The reaction Hf(NO3)4 → Hf(NO3)3* + NO3* at a full inhibitor layer of (dimethylamino)trimethylsilane (bound by SiMe3(NMe2) + H* → SiC3H9* + C2H7N; 2.5 per nm²), less one molecule per cell, on amorphous HfO2 with 6.7 OH per nm² (1.19 nm² cell, gas at 10 Pa) was studied in transition-state theory on HSE06-D3(BJ)//r2SCAN+rVV10 (remark: not checked against measurements; one patch of a glass that a learned potential made; the product can fall back, so it assumes a further step that takes 1 s; with estimated vibrations), where its log10 of the net rate per site in s⁻¹, ignoring competing reactions (150 °C) equals 1.0, its log10 of the net rate per site in s⁻¹, ignoring competing reactions (250 °C) equals 1.1 and its log10 of the net rate per site in s⁻¹, ignoring competing reactions (350 °C) equals -0.5.
The reaction [C2H3O2]* + Ru(C6H6)(chd) → [C2H3O2]Ru(C6H6)* + chd (Ru(C6H6)(chd) = (benzene)(1,3-cyclohexadiene)ruthenium) at a full inhibitor layer of acetic acid (bound by AcOH + OH* → C2H3O2* + H2O; 0.7 per nm²) on SiOCH, modeled as methylated amorphous SiO2 with 2.8 Si-CH3 and 1.4 OH per nm² (1.45 nm² cell, gas at 10 Pa) was studied in transition-state theory on r2SCAN+rVV10 (remark: not checked against measurements; from a constrained structure, not a true saddle; one patch of a glass that a learned potential made; the products lie above the transition state; the separated products may be too high; the slab may have a lower form; with estimated vibrations), where its log10 of the net rate per site in s⁻¹, ignoring competing reactions (150 °C) equals -35.9, its log10 of the net rate per site in s⁻¹, ignoring competing reactions (250 °C) equals -28.5 and its log10 of the net rate per site in s⁻¹, ignoring competing reactions (350 °C) equals -23.9.
The reaction C12H28NSi* → CH2* + C11H26NSi* at a full inhibitor layer of (dimethylamino)dimethyl(octyl)silane (bound by SiMe2(nOct)(NMe2) → SiC12H28N* + ½ H2; 1.9 per nm²) on bare Ru(0001) (1.57 nm² cell) was studied in r2SCAN+rVV10 (remark: this method missed its lab check on layers' densities and losses; some of the layer's molecules broke further as it was packed; the products may lie far above their lowest places; the reference surface relaxed to a lower form), where its reaction energy (to the adsorbed products) equals 0.10 eV.
Within r2SCAN+rVV10, isopropoxodimethylaluminium adsorbed on a full inhibitor layer of butanethiol (bound by BuSH → C4H9S* + ½ H2; 6.1 per nm²) on clean (110) facet of W (1.48 nm² cell) (remark: not checked against measurements) is found to have a molecular adsorption energy (negative if bound) of -0.37 eV.
The reaction Si2Cl6 → SiCl3* + SiCl3* at a full inhibitor layer of butanethiol (bound by BuSH → C4H9S* + ½ H2; 5.6 per nm²) on bare TiN(100) surface (1.78 nm² cell, gas at 10 Pa) was studied in transition-state theory on r2SCAN+rVV10 (remark: not checked against measurements; from a constrained structure, not a true saddle; the inhibitors move aside, over an unknown barrier; the reference layer relaxed to a lower form; with estimated vibrations), where its log10 of the prefactor of the reaction from the adsorbed state in s⁻¹ (400 °C) equals 11.8 and its log10 of the rate constant of the reaction from the adsorbed state in s⁻¹ (400 °C) equals -34.8.
TiI4 adsorbed on a full inhibitor layer of butanethiol (bound by BuSH → C4H9S* + ½ H2; 6.1 per nm²) on clean (111) facet of Cu (1.48 nm² cell, gas at 10 Pa) was studied in transition-state theory on optB88-vdW//r2SCAN+rVV10 (remark: not checked against measurements; with estimated vibrations), where its log10 of the equilibrium fractional coverage by the intact molecule, ignoring reactions (400 °C) equals -8.9.